Computed values

transition-state theory on rev-vdW-DF2//r2SCAN+rVV10 predicts that the reaction EtI → C2H4* + I* + H* (in which further bonds part too; EtI = iodoethane) on bare W(110) (1.13 nm² cell, gas at 10 Pa) (remark: this method missed its lab check on sticking probabilities; a structure isn't fully relaxed; other bonds change too) has a log10 of the net rate per site in s⁻¹ at 150 °C, for this reaction in the absence of competing ones of 4.3, a log10 of the net rate per site in s⁻¹ at 250 °C, for this reaction in the absence of competing ones of 4.3, a log10 of the net rate per site in s⁻¹ at 350 °C, for this reaction in the absence of competing ones of 4.2 and a log10 of the net rate per site in s⁻¹ at 450 °C, for this reaction in the absence of competing ones of 4.2.
transition-state theory on HSE06-D3(BJ)//r2SCAN+rVV10 gives the reaction O-[C3H9Si]* + HfCp(NMe2)3 → O-Hf(C5H5)(NMe2)2* + [C3H9Si]NMe2 (HfCp(NMe2)3 = (cyclopentadienyl)tris(dimethylamido)hafnium) at a full inhibitor layer of (dimethylamino)trimethylsilane (bound by SiMe3(NMe2) + H* → SiC3H9* + C2H7N; 2.5 per nm²) on amorphous HfO2 surface with an OH density of 6.7 nm⁻² (cell footprint 1.19 nm², gas pressure set to 10 Pa) (remark: not checked against measurements; a higher saddle may lie on the way; from a constrained structure, not a true saddle; one patch of a glass that a learned potential made; other bonds change too; the separated products may be too high; the true top may be higher; with estimated vibrations) a log10 of the net rate per site in s⁻¹ at 150 °C, for this reaction in the absence of competing ones of -28.3, a log10 of the net rate per site in s⁻¹ at 250 °C, for this reaction in the absence of competing ones of -24.2 and a log10 of the net rate per site in s⁻¹ at 350 °C, for this reaction in the absence of competing ones of -21.5.